First-principles data

formula & symmetry & case & method & work function Φ [eV] \\
\hline
ScAu2Zn & Fm-3m & (110) surface, 9.2 Å film & DFT (PBEsol) & 4.09 \\
Hf-Pd-Ni-Al compound HfPdNiAl & P6̄m2, hexagonal & (112̄0) face, 4.1 Å film & DFT (PBEsol) & 4.48 \\
Sr-Pd-In-Sn compound SrPd₂InSn & - & (100) film, about 9 Å thick (on the ordered crystal's own axes) & HSEsol & 3.83 \\
Sc2TeSe & P-6m2 & (11-20) surface, 9.7 Å film & rev-vdW-DF2 & 3.59 \\